rhombohedral C$_5$Ru$_2$Ti$_6$ in No. 166 was studied in r2SCAN, where its volumetric mass density equals 6.24 g/cm^3, its decomposition energy ΔE$_d$ (compound minus competing phases) equals 117 meV atom⁻¹, its cohesive energy per atom equals 6.83 eV per atom and its electronic DOS g(E$_F$) equals 0.34 per eV per atom.
Within r2SCAN, monoclinic Cu$_6$S$_9$Si$_2$Sn in No. 9 is found to have a volumetric mass density of 4.27 g/cm^3, a decomposition energy ΔE$_d$ (compound minus competing phases) of 33 meV atom⁻¹ and a cohesive energy per atom of 3.96 eV per atom.
Within r2SCAN, tetragonal Cu$_2$LaPd$_5$ in No. 139 is found to have a volumetric mass density of 10.41 g/cm^3, a decomposition energy ΔE$_d$ (compound minus competing phases) of 20 meV atom⁻¹, a cohesive energy per atom of 4.49 eV per atom and an electronic DOS g(E$_F$) of 0.26 per eV per atom.
tetragonal Ag$_2$BaGeS$_4$ in No. 121 was studied in r2SCAN, where its volumetric mass density equals 4.85 g/cm^3, its decomposition energy ΔE$_d$ (compound minus competing phases) equals -33 meV atom⁻¹ and its cohesive energy per atom equals 3.85 eV per atom. When Ag2BaGeS4 (I-42m) is measured, the density is 4.93 g/cm³ (tetragonal, calculated from X-ray cell).